Computed values

Within GGA-PBE, a two-dimensional crystal of TaWS4 (+2.4% in-plane biaxial strain) is found to have a mean distance to the nearest neighbour of 2.452 Å, a height between the outermost atoms of 3.083 Å, a shortest distance from Ta to its first shell of neighbours of 2.476 Å and a longest distance from Ta to its first shell of neighbours of 2.503 Å.